Simulation summary

Mg2Cu3Ag (R-3m) was studied in DFT-LDA, where its formation energy equals -0.12 eV/atom. monoclinic TaNb3As2N2 (Cm) was studied in DFT (PBEsol), where its formation energy equals -0.70 eV/atom. Within DFT (PBEsol), Sn2HfSiO8 (Cmm2) is found to have a formation energy of -2.36 eV/atom. GaAlBN3 (P3m1) was studied in DFT-LDA, where its formation energy equals -1.08 eV/atom. Within MACE-MPA-0 (machine-learned potential), cubic PdO (F-43m) is found to have a formation energy of 0.03 eV/atom. Experimentally, PdO (P42/mmc) has a formation enthalpy of -112.6 kJ/mol (298 K). Within DFT (r2SCAN), LuTaO4 (Pmn21) is found to have a formation energy of -3.34 eV/atom. Within PET-OMat-S (machine-learned potential), tetragonal Cd2PbGeAs4 (I-4) is found to have a formation energy of -0.02 eV/atom. NbZr2TiSi8 (Amm2) was studied in PET-OMAD-S (machine-learned potential), where its formation energy equals -0.68 eV/atom.